Computed values

Compound & System & Method & Remark & Result \\
\hline
distorted cubic TaN(100) without adsorbates & surface Ta atom (bonded to 4 N, and to Se of the adsorbate; 0.6 Å below the adsorbate-free surface's top heavy atom) beside reacted H2Se (split into HSe (on Ta) and H (on N)), adsorbed at a surface density of 0.65 × 10¹⁴ per cm² & r2SCAN ΔSCF on r2SCAN+rVV10 geometries & its lab check passed, but had no case like this; the thin slab distorts; the surface is metastable, as it has a lower form; the slab is probably too thin, so it may be 0.4 eV off; its calibration, in a metal, may not carry over; other products may be lower & core-level Ta 4f7/2 binding energy (from the Fermi level, calibrated to one measured line) 23.45 eV \\
pristine tantalum (110) substrate & surface Ta atom (bonded to 10 Ta, and to O of the adsorbate; 0.1 Å above the adsorbate-free surface's top heavy atom; one of 4 alike) beside reacted H2O2 (split into 2 × OH (on Ta)), adsorbed at a surface density of 0.81 × 10¹⁴ per cm² & PBEsol ΔSCF on r2SCAN+rVV10 geometries & other products may be lower & core-level Ta 4f7/2 binding energy (from the Fermi level, calibrated to one measured line) 22.14 eV; core-level Ta 4f7/2 binding-energy shift (relative to the substrate's own line) 0.57 eV \\